First-principles data

W(s) [Im-3m], etch reaction W(s) + 4 CO(g) → W(CO)4(g)
functional: RPBE//r2SCAN+rVV10
remark: not checked against measurements
energy of the overall reaction per atom removed: -0.83 eV

CH3 adsorbed on the Mo(110) surface precovered with 5.3 × 10^14 Cl atoms/cm², in-plane cell area 1.12 nm²
functional: optB88-vdW//rev-vdW-DF2
remark: the same calculation in rev-vdW-DF2 missed its lab check on clean surfaces; the layer rearranges into a higher form than its reference, and a lower one may exist
E_ads (negative if bound): -1.99 eV
adsorption energy penalty vs. the clean surface (positive = weaker binding): 0.58 eV

α-aluminum(III) oxide, lanthanum-on-aluminum substitution neighboring a hafnium-on-aluminum substitution (La_Al–Hf_Al), charge 0, spin 1/2, about C3 symmetry, nucleus: Hf with 6 O at 2.06 to 2.11 Å, part of the defect and with the most spin
functional: r2SCAN on HSE06 geometries
net unpaired spin inside the atomic Voronoi polyhedron: 0.512 electrons

elemental rhodium (Rh) [Fm-3m, no. 225], random substitution of rhodium by tungsten, c = 5.8/100 per lattice site
functional: DFT-PBEsol
density of states at the Fermi level: 1.1 states/(eV atom)

amorphous SiO2 with 4.1 Si-CH3 per nm², one impact of a neutral 25 eV H atom, incident along the normal, aimed at a point 0.1 Å from the highest Si atom, on a line that passes 1.28 Å from H 1.7 Å above the top and 1.40 Å from C 0.8 Å above the top, slab at 0 K, depths below the host's highest atom, negative above it
functional: r2SCAN molecular dynamics
remark: the pseudopotentials make the closest collision's repulsion too low; one trajectory, not a mean; a learned potential made the glass
instantaneous penetration depth of the projectile at 0.1 fs: -4.23 Å
instantaneous penetration depth of the projectile at 1 fs: -3.60 Å
instantaneous penetration depth of the projectile at 2 fs: -2.98 Å
instantaneous penetration depth of the projectile at 2.9 fs: -2.35 Å
instantaneous penetration depth of the projectile at 3.8 fs: -1.72 Å
instantaneous penetration depth of the projectile at 4.7 fs: -1.09 Å

a-InGaZnO4 at a low density of 4.75 g/cm³, Ga atom (bonded to 4 O; 3.42 Å from the defect) at an O vacancy (charge +2; the missing O was bonded to 1 In and 3 Zn; nearest metals Zn at 2.0 Å, Zn at 2.5 Å, In at 2.5 Å, Zn at 2.9 Å and Zn at 3.2 Å)
functional: LAK on r2SCAN geometries
remark: such values missed their lab check; a learned potential made the glass; the sign means little, as η is near 1
⁷¹Ga NMR quadrupolar coupling parameter C_Q: -18.7 MHz

Si0.5Ge0.5(100), with OH on each dimer's Si and H on its Ge, on alternate sides of the row, reaction O-H* + SiH3(NiPr2) → O-SiH3* + HNiPr2 (first ligand exchange), A = 1.22 nm² per surface cell
functional: ωB97M-V//r2SCAN+rVV10 with a CCSD(T) cluster correction
remark: r2SCAN+rVV10 missed its lab check on barriers; one random arrangement of the alloy
activation barrier relative to the adsorbed state: 0.47 eV
apparent activation energy (TS relative to the separated reactants): -0.28 eV
reverse reaction barrier relative to the adsorbed product state: 0.99 eV
effective energy barrier including the desorption step (largest climb from any state to any later state): 0.47 eV

LaF3 (0001), ligand transfer F* + SiHCl3 → Cl* + SiHFCl2, which hands Cl to a top La atom (originally bonded to 9 F), surface area of 1.33 nm² per cell
functional: r2SCAN+rVV10
remark: other bonds change too
new chlorine–lanthanum bond length in the product: 2.92 Å

gaseous Nb(O)Me, name: methyloxoniobium
functional: G0W0@ωB97X-D3(BJ)//ωB97X-D3(BJ)
remark: not checked against measurements
IE of occupied level 7, numbered from the top with degenerate levels merged: 13.8 eV
IE of occupied level 8, numbered from the top with degenerate levels merged: 21.5 eV
IE of occupied level 9, numbered from the top with degenerate levels merged: 26.7 eV

Sb2Te3 [R-3m], tetradymite structure, in tension along [2-1-10], other stresses relaxed
functional: r2SCAN+rVV10
remark: past the first instability in r2SCAN+rVV10
transverse strain along [01-10] at 20% tensile strain: -7.2 %
transverse strain along [01-10] at 22.5% tensile strain: -7.7 %
transverse strain along [01-10] at 24.2% tensile strain: -7.7 %
transverse strain along [01-10] at 25% tensile strain: -7.7 %
transverse strain along [01-10] at 25.6% tensile strain: -7.7 %
transverse strain along [01-10] at 26.2% tensile strain: -7.7 %

β-Si3N4(0001) with surface densities of 6.0 nm⁻² for NH2 and 6.0 nm⁻² for NH, band of the N-H stretch of weakly hydrogen-bonded NH bonded to two Si (3 modes per cell) at the reacting site before the step N-H* + HfCl4 → N-HfCl3* + HCl, in-plane cell area of 1.5 nm²
functional: DFT-PBEsol
remark: not checked against measurements; rough, from few k-points
in-plane infrared intensity Ix + Iy per cell: 1300 km/mol

gaseous InMe(NEt2), name: (diethylamido)(methyl)indium
functional: binary-encounter-Bethe (BEB) theory on G0W0 levels//ωB97X-D3(BJ)
remark: not checked against measurements
total electron ionization cross section at 50 eV: 22.0 Å²
total electron ionization cross section at 70 eV: 23.0 Å²
total electron ionization cross section at 100 eV: 22.3 Å²
total electron ionization cross section at 200 eV: 17.7 Å²
total electron ionization cross section at 500 eV: 10.5 Å²
total electron ionization cross section at 1000 eV: 6.37 Å²